crystal; space group; system; method; remark; result
Ga3Cu4MgCa2; C222, #21; substitutional Li on the Cu site (site 2 of 3), substituted fraction x = 1/12; r²SCAN; -; density of states within about 0.4 eV of the Fermi level 0.448 states/eV per atom
MoO2Cl2; Cc, #9; neutral Mo self-interstitial, relative to the pure elements, supercell of 30 atoms; mBEEF; doubtful: it includes the strain energy of another functional's geometry; formation energy 0.61 eV
TiHf2S2Se4; P3m1, #156; neutral S antisite on the Se site (site 1 of 4), relative to the pure elements, supercell of 36 atoms; r²SCAN+D3(BJ); -; formation energy -0.34 eV
Cd4Sn2SeS7; Pm; -; r²SCAN; -; "hole mass (harmonic mean over directions) 0.870 m_e; energy of mixing from Cd2SnSe4 and Cd2SnS4 in the I-42m structure 1.336 meV/atom"
AlB2N2P; I-4m2, #119; (100) facet, 8.9 Å slab; HSE06; -; calculated band gap 1.47 eV
ordered In0.25Al0.75P0.5Sb0.5; R3m, #160; substitutional Bi on the Sb site (next to 4 Al), substituted fraction x = 1/8; GW (G0W0 from HSE06); -; "calculated widest gap near the Fermi level 1.300 eV; calculated gap between filled and empty levels 1.300 eV"
La2Ni2Zn; Immm; (100) surface, 6.5 Å film; GGA-PBEsol; -; surface energy 1.13 J/m²
ordered Ga0.5Al0.5As0.5Sb0.5; P-4m2, #115; neutral Sb antisite on the Al site (next to 4 As), 32-atom host supercell; HSE06; -; calculated gap between filled and empty levels 0.000 eV
HfFe2PbO6; Amm2, #38; -; r²SCAN; not the ground state; largest spin moment on one atom 4.033 μB
IrGaO4; I41md; -; r²SCAN+D3(BJ); -; density of states within about 0.4 eV of the Fermi level 0.351 states/eV per atom
HfFeGe; P4/nmm; -; MACE-MPA-0 (machine-learned potential); -; volume 15.7 Å³ per atom
Ca8AuBi5; I-4; neutral Ca-on-Bi antisite (site 2 of 2), 28-atom cell; r²SCAN; -; "mean outward shift of the defect site's first shell of neighbours 0.259 Å; largest shift of a host atom 1.222 Å"
Ir4ScSr2Ge3; P-4m2, #115; substitutional In on the Ge site (4-fold site), substituted fraction x = 1/12; SOGGA; -; density of states within about 0.4 eV of the Fermi level 0.384 states/eV per atom
W3Nb; Fm-3m, #225; -; GGA-PBEsol; -; volume 16.0 Å³ per atom
Bi2FeZr3Hf3; P-62m, #189; -; HSE06; -; "density of states within about 0.4 eV of the Fermi level 0.582 states/eV per atom; shear modulus (Hill average) 68.31 GPa; Young's modulus (Hill average) 172.1 GPa; elastic constant C11 198.8 GPa; elastic constant C12 89.03 GPa; elastic constant C13 78.02 GPa"
NiAs-type CoSb; P6_3/mmc, #194; (11-20) facet, 5.7 Å slab; r²SCAN+rVV10; doubtful; "density of states within about 0.4 eV of the Fermi level 0.776 states/eV per atom; spin polarisation near the Fermi level -18.85 %; largest spin moment on one atom 1.469 μB"